rocksaline MgMoN2, neutral magnesium vacancy (V(Mg)), Mg-rich | r²SCAN | energy of formation 2.2 eV
Ca2PdAuAs2(10-10) surface [P-6m2], terminated by PdAs over AuAs and, on the other side, terminated by 2 Ca over AuAs | r²SCAN | mean specific surface energy 1.08 J m-2 | mean direction-averaged surface stress (tensile positive) 1.3 N/m
CuAu-I ordered InGaAs2 [P-4m2], Si on In's site next to interstitial H, an ordered alloy | r²SCAN | binding energy of the complex for (Si(In)–H(i))^2+ formed from Si(In)^+ + H(i)^+ (positive if bound) -0.17 eV
La3InO6 [Cmc2_1], indium vacancy (V(In)) | r²SCAN with HSE06 band edges (remark: further charges may be stable) | number of unpaired electrons per defect of charge +2 1 | number of unpaired electrons per defect of charge +1 0.00 | number of unpaired electrons per defect of charge 0 1 | number of unpaired electrons per defect of charge -1 0.00 | number of unpaired electrons per defect of charge -3 0.00
gallium(III) sulfide [Cmc2_1] | HSE06 | theoretical energy band gap of an isolated layer 2.91 eV
Si [Fd-3m], Ar migration by the interstitial mechanism, diamond-cubic, charge 0 | r²SCAN | energy barrier for three-dimensional migration 1.18 eV
TaTe4I [P-1], oxygen dopant on an iodine site (O(I)), in equilibrium with the phases into which the crystal would decompose | r²SCAN+rVV10 with HSE06 band edges (remark: further charges may be stable) | formation energy in the +1 charge state with the Fermi level at the valence band maximum 4.05 eV | formation energy in the -1 charge state with the Fermi level at the valence band maximum 4.24 eV
TiSnO3 [P2_1/m] | r²SCAN+rVV10 | ionization potential of the 2D sheet 6.07 eV | monolayer EA 3.21 eV | layer thickness d (between outermost atomic centres) 4.75 Å | interlayer d-spacing of the bulk 5.73 Å | minimum interlayer atom–atom distance 2.75 Å
ordered Mg0.8Hg0.2S [R3m], mercury-on-magnesium antisite defect (Hg(Mg)), site 3a at 0 0 0.4, in the growth that favours it most | r²SCAN with HSE06 band edges | formation energy in the 0 charge state with the Fermi level at the valence band maximum 0.03 eV
ordered CuAlSe1.5S0.5 [C2], vanadium dopant on a copper site | r²SCAN with HSE06 band edges | (+/2+) charge transition level above the VBM 0.29 eV | (+/2+) charge transition level below the CBM 2.17 eV | (0/+) charge transition level above the VBM 1.76 eV | (0/+) charge transition level below the CBM 0.70 eV
Ba6Fe8S15 [I4/m], (110) surface, ending in half a plane of Ba2S over S, from the bulk band edges | r²SCAN | electron affinity (EA) 3.1 eV
anatase titanium dioxide, V(O)-mediated N(O) diffusion, q=+1 | RPA+ on r²SCAN's orbitals (remark: The lowest form's or the saddle's largest moves, in the smaller cell and then in HSE06, add up to over 0.8 Å, so HSE06's value is less sure; this method missed its lab check) | migration energy Em parallel to [0 1 0] 1.62 eV
cubic cadmium sulphide [F-43m], phosphorus dopant on a sulfur site (P(S)), in the growth that favours it most | r²SCAN with HSE06 band edges | formation energy in the +3 charge state with the Fermi level at the valence band maximum 0.80 eV | formation energy in the +2 charge state with the Fermi level at the valence band maximum 0.62 eV | formation energy in the +1 charge state with the Fermi level at the valence band maximum 0.96 eV | formation energy in the 0 charge state with the Fermi level at the valence band maximum 1.32 eV | formation energy in the -1 charge state with the Fermi level at the valence band maximum 2.29 eV
C [Fd-3m], Sb on C's site | r²SCAN with HSE06 band edges (remark: further charges may be stable) | number of unpaired electrons per defect of charge +1 0.00 | number of unpaired electrons per defect of charge 0 1
MgZnO2 [Pmc21], neutral Zn vacancy, Zn-rich | r²SCAN | energy of formation 6.7 eV
Ti5TaO12 [C2/m], (11-1) surface, ending in 3 O over 3 Ti and, on the other side, ending in 3 O over Ti2Ta | r²SCAN | mean specific surface energy 1.00 J m-2 | mean direction-averaged surface stress (tensile positive) 0.4 N/m
ordered Mg0.5Zn0.5Te [P-4m2], terbium dopant on a zinc site (Tb(Zn)), in the growth that favours it most | r²SCAN+rVV10 with HSE06 band edges (remark: further charges may be stable) | formation energy (EF = Eg/2) 1.16 eV
α-nickel orthosilicate(010) surface, terminated by a half layer of Ni over O | r²SCAN+U | surface energy 1.5 J m-2
BaMg2Bi2(10-11) surface [P-3m1], terminated by Mg over Bi | r²SCAN+rVV10 | surface energy 0.5 J m-2
CuAlSnSe4 [I-4], tin-on-copper antisite defect (Sn(Cu)) | r²SCAN+rVV10 with HSE06 band edges (remark: further charges may be stable) | number of unpaired electrons per defect of charge +3 0.00 | number of unpaired electrons per defect of charge +2 1 | number of unpaired electrons per defect of charge +1 0.00
Sr3CaMnO6(10-11) surface [R-3c], terminated by Sr over O, from the bulk band edges | HSE06 | electron affinity (EA) 1.2 eV
C4H14MnN8O6(121) surface [P-1], terminated by H over H, O, H and CHNO2, from the bulk band edges | r²SCAN+rVV10 | ionization potential 4.3 eV
2H-tungsten disulfide [P6_3/mmc], tungsten-on-sulfur antisite defect (W(S)) | HSE06 | zero-phonon line for electron capture in charge state +1 0.84 eV | Franck–Condon relaxation energy on electron trapping by the +1 charge state 0.08 eV | avg. phonon energy (e⁻ capture at q = +1) 25 meV | Huang–Rhys factor S (lower bound, electron capture, q = +1) 3.3 | classical barrier for nonradiative electron capture in the +1 charge state 1.70 eV | emission peak energy for radiative electron capture in charge state +1 0.75 eV
manganese(IV) carbonate [R-3] | HSE06 | theoretical energy band gap of an isolated layer 3.24 eV
SrIn2Se4 [Fddd], indium-on-strontium antisite defect (In(Sr)), site 16f at 0.12 0.37 0.12 | r²SCAN+rVV10 with HSE06 band edges (remark: further charges may be stable) | free-to-bound emission linewidth at room temperature (hole capture in charge state -1) 0.30 eV
YNi2B2 [C2/c], (310) surface, ending in NiB2 over Y | r²SCAN | Δz of surface Ni (positive away from the slab center) -0.14 Å
ordered Mg0.75Zn0.25O [P-43m], lithium dopant on a zinc site (Li(Zn)) | HSE06 (remark: further charges may be stable) | (-/0) charge transition level above the VBM 1.13 eV | (-/0) charge transition level below the CBM 3.32 eV
Cd8Te7Se [F-43m], (210) surface, ending in 2 Cd (out of 3 Cd) over Te3Se, from the bulk band edges | r²SCAN+rVV10 | ionization potential 5.7 eV
4H-silicon carbide, diffusion of interstitial gold, q=-1 | HSE06 | migration energy in the (0 0 1) plane 1.62 eV
Ag3NbSe2S2 [Cmm2], Cr on Nb's site | HSE06 | (-/0) charge transition level above the VBM 0.38 eV | (-/0) charge transition level below the CBM 1.91 eV
YAG (YAG) [Ia-3d], titanium dopant on an aluminum site (Ti(Al)), site 16a at 0 0 0 | DD-RSH-CAM | free-to-bound emission linewidth at room temperature (hole capture in charge state 0) 0.80 eV
TaCoP [Pnma], neutral Ta vacancy, Ta-rich | r²SCAN | formation energy without structural relaxation 1.69 eV | total magnetic moment change ΔM -3.2 μB